Simulation summary

## Sc3SnB4 (Pmmm, No. 47)
DFT (PBE) results
magnetic moment: 0.00 μB/atom

## neodymium mononitride (P63mc, No. 186)
DFT (PBE) results
remark: 4f moments left out
magnetic moment: 0.00 μB/atom
measured: NdN (NaCl type, Fm-3m): saturation moment per atom 1.55 μB (0 K)

## CdBr2 (P63mc)
r²SCAN+D4 results
magnetic moment: 0.00 μB/atom

## BaAgSb2 (P4/nmm, No. 129)
DFT (r2SCAN) results
magnetic moment: 0.00 μB/atom